Computed values

regular-density glassy SiO2 (structure created by bond switching), reaction Si-O + HF → Si-F + H-O of one molecule with one Si-O bond, at one 1.61 Å bond picked as typical, with the attacked Si bonded to 4 O, and the leaving O to 2 Si at an angle of 141° to the bond
functional: PBE0-D3(BJ) on r²SCAN+rVV10 geometries
remark: not checked against measurements; the glass is a bond-switching model
energy of the pre-reaction complex relative to the gas-phase molecule and the bare glass: -0.22 eV

MgAl2O4 (amorphous), reaction Al-O + H2O → Al-OH + H-O of one molecule with one Al-O bond, at one 1.83 Å bond picked for a low transition state, with the attacked Al bonded to 4 O, and the leaving O to 3 Al at angles of 112° and 131° to the bond
functional: r²SCAN+rVV10
remark: not checked against measurements; a learned potential made the glass; other bonds change too; the search is unsure in glasses with a metal; includes a lasting rearrangement of the glass
energy of the pre-reaction complex relative to the gas-phase molecule and the bare glass: -0.21 eV

amorphous SiO_x network with stoichiometry x = 1.5 (represented by Si44O66), reaction Si-Si + H2O → Si-OH + H-Si of one molecule with one Si-Si bond, at one 2.41 Å bond picked for a low transition state, with the attacked Si bonded to 2 O and 2 Si, and the leaving Si to 4 Si at angles of 97°, 118° and 121° to the bond
functional: r²SCAN on r²SCAN+rVV10 geometries
remark: not checked against measurements; the glass is a bond-switching model
energy of the pre-reaction complex relative to the gas-phase molecule and the bare glass: 0.12 eV

hydrogenated amorphous silicon carbonitride (SiCN:H) with 39% H (modelled as Si36N22C28H54), reaction Si-C + HF → Si-F + H-C of one molecule with one Si-C bond, at one 1.89 Å bond picked for a low product, with the attacked Si bonded to 1 H, 1 N and 2 C, and the leaving C to 1 H and 3 Si at angles of 90°, 110° and 146° to the bond
functional: rev-vdW-DF2 on r²SCAN+rVV10 geometries
remark: not checked against measurements; the glass is a bond-switching model
energy of the pre-reaction complex relative to the gas-phase molecule and the bare glass: -0.32 eV

hydrogenated amorphous silicon, with 10% H (modelled as H12Si108), reaction Si-H + H2 → Si-H + H2 of one molecule with one Si-H bond, at one 1.5 Å bond picked for a low transition state, with the attacked Si bonded to 1 H and 3 Si, and the leaving H to 1 Si
functional: rev-vdW-DF2 on r²SCAN+rVV10 geometries
remark: not checked against measurements; a learned potential made the glass; some cells of the glass have a lower form
energy of the pre-reaction complex relative to the gas-phase molecule and the bare glass: 1.25 eV

organosilicate glass (SiCOH) in porous form (methyl:Si = 2:3, cell formula Si27C18O45H54), reaction Si-O + H2 → Si-H + H-O of one molecule with one Si-O bond, at one 1.64 Å bond picked for a low transition state and for a low product, with the attacked Si bonded to 3 O and 1 C, and the leaving O to 2 Si at an angle of 128° to the bond
functional: r²SCAN on r²SCAN+rVV10 geometries
remark: not checked against measurements; the glass is a bond-switching model
energy of the pre-reaction complex relative to the gas-phase molecule and the bare glass: 0.14 eV

P-doped silica glass (PSG, atomic P/Si = 1/8, Si32P4O74 supercell), reaction Si-O + HCl → Si-Cl + H-O of one molecule with one Si-O bond, at one 1.63 Å bond picked for a low product, with the attacked Si bonded to 4 O, and the leaving O to 2 Si at an angle of 137° to the bond
functional: r²SCAN+rVV10
remark: not checked against measurements; the glass is a bond-switching model; the starting state may be no true minimum
energy of the pre-reaction complex relative to the gas-phase molecule and the bare glass: -0.41 eV

amorphous TiO2, reaction Ti-O + H2 → Ti-H + H-O of one molecule with one Ti-O bond, at one 1.87 Å bond picked for a low transition state, with the attacked Ti bonded to 5 O, and the leaving O to 3 Ti at angles of 101° and 124° to the bond
functional: rev-vdW-DF2 on r²SCAN+rVV10 geometries
remark: not checked against measurements; a learned potential made the glass; other bonds change too; the search is unsure in glasses with a metal
energy of the pre-reaction complex relative to the gas-phase molecule and the bare glass: 0.77 eV